{"compound": "O at the Σ3 (112)[1-10] symmetric tilt grain boundary in fcc Rh", "system": "interstitial, 2.83 solute atoms per nm²", "method": "DFT (r2SCAN)", "remark": "the solute changed the boundary's structure", "d_min(O-Rh) [Å]": 2.06, "Q_Bader of solute O [e]": -0.91, "dilation normal to the GB plane relative to the clean GB [Å]": 0.21}
{"compound": "amorphous In-Ga-Zn-O (In:Ga:Zn = 1:1:4)", "system": "Ga atom (bonded to 4 O; 3.11 Å from the defect) at interstitial H (charge -1; as H on metal; nearest metals Ga at 1.5 Å, Ga at 2.3 Å, Zn at 2.5 Å, Zn at 3.0 Å and Ga at 3.1 Å)", "method": "DFT (r2SCAN)", "remark": "such values missed their lab check; a learned potential made the glass; usually not the lowest form at this charge; the sign means little, as η is near 1", "C_Q(⁷¹Ga) [MHz]": -6.9, "quadrupole asymmetry parameter η": 0.97}
{"compound": "ZnTe", "space_group": "#216", "system": "point defect S_Te, best-case growth conditions for incorporation, μ_S = -0.88 eV and μ_Te = 0 eV with the elemental standard states as zero", "method": "r2SCAN+rVV10 with HSE06 band edges", "remark": "not checked against measurements", "defect formation energy at the valence band maximum (q = 0) [eV]": 0.39, "midgap formation energy [eV]": 0.39}
{"compound": "NH₂/NH-terminated amorphous Si₃N₄ (4.3 NH₂/nm², 4.3 NH/nm²)", "system": "reaction [C2H2N3]* + HfCl4 → Cl* + [C2H2N3]HfCl3 at a full inhibitor layer of 1,2,4-triazole (bound by triazole + NH2* → C2H2N3* + NH3; 3.4 per nm²), less one molecule per cell,, cell footprint 1.16 nm²", "method": "ωB97M-V//r2SCAN+rVV10", "remark": "not checked against measurements; its edge-sharing tetrahedra may be unusually reactive; one patch of a glass that a learned potential made; the slab has a lower form", "final-state energy with products adsorbed, relative to reactants at infinite separation [eV]": -0.74, "overall reaction energy, separated reactants to separated products [eV]": 0.17}